First-principles data

compound; symmetry; theory; mh* (harmonic average over directions) [m₀]; mixing energy relative to Li₄H₈O₄Br₃Cl and Li₄H₈O₄I₃Cl in the Pm structure [meV atom⁻¹]
Li4H8O4I2BrCl; Pm; GGA-PBEsol; 0.860; 5.289